formula  system  method  remark  result
gas-phase reaction AlH2Me → AlH2 + Me  -  ωB97M(2)//PBE0-D3(BJ)  not checked against measurements  bond-breaking enthalpy at 298 K 350.1 kJ/mol
gaseous NbBr2  name: niobium dibromide  ωB97M-V//ωB97X-D3(BJ)  the doublet is spin-contaminated, so the true gap may differ much  E_elec(S = 1/2) − E_elec(S = 3/2) 0.51 eV
titanium-doped tetragonal-phase Hf0.5Zr0.5O2 (P42/nmc), doping level 6.25% of cation sites  0% biaxial strain relative to the polar phase's (111) plane, lowest-energy orientation for this phase, one Hf15Zr15Ti2O64 SQS cell  GGA-PBEsol  not checked against measurements; the tetragonal cell is distorted, and is tetragonal only on average  mean electronic dielectric constant 5.42
adsorbate-free CoSi2(111) cut to expose an intact Si-Co-Si sandwich layer  surface Si atom (bonded to 3 Co and 2 Si, and to C of the adsorbate; level with the adsorbate-free surface's top heavy atom; one of 2 alike) beside intact adsorbed thiophene, adsorption density 0.91 nm⁻²  r2SCAN on r2SCAN+rVV10 geometries  -  net Bader charge of the silicon atom in the ground state 0.98 e; final-state partial charge on Si from Bader analysis, including the charge of the core hole -0.04 e
non-crystalline InGaZnO4  O atom (bonded to 3 In; 3.09 Å from the defect) at interstitial H (charge +1; as a hydroxyl; nearest metals Ga at 2.5 Å, Zn at 2.6 Å, Zn at 2.7 Å, In at 2.7 Å and Zn at 3.1 Å)  LAK on r2SCAN geometries  such values missed their lab check; a learned potential made the glass  ¹⁷O QCC (C_Q) 4.04 MHz
the gas-phase dissociative ionization e⁻ + Ti(NH2)(NMe2)2 → Ti(NH2)(NMe2) + NMe2⁺ + 2 e⁻  -  PBE0-D3(BJ)//ωB97X-D3(BJ)  not checked against measurements; a structure keeps a stray imaginary mode; a ground state's spin is unsure; the ion is taken intact, though it has a lower isomer  thermodynamic threshold energy at 0 K 12.13 eV
isolated neutral Cl–Au atom pair  lowest electronic state found, head-on collision, vs. center-of-mass energy  scalar-relativistic Hartree-Fock  not checked against measurements  internuclear separation at closest approach for E = 1 eV 1.838 Å; internuclear separation at closest approach for E = 3 eV 1.745 Å; internuclear separation at closest approach for E = 10 eV 1.567 Å; internuclear separation at closest approach for E = 30 eV 1.347 Å; internuclear separation at closest approach for E = 100 eV 1.077 Å; internuclear separation at closest approach for E = 300 eV 0.845 Å
SiO2 (amorphous, densified)  one HCl molecule, static, min.-energy site, 1 cell, d(center–nearest atom) = 3.01 Å in pristine glass, min. contact d(H···O) = 2.04 Å  r2SCAN+rVV10  the glass is a bond-switching model; for the intact gas, which may also react with the glass  net charge of the molecule from Bader analysis 0.01 e; molecular bond length 1.290 Å; greatest distance moved by any atom of the glass 0.11 Å; glass strain energy 0.05 eV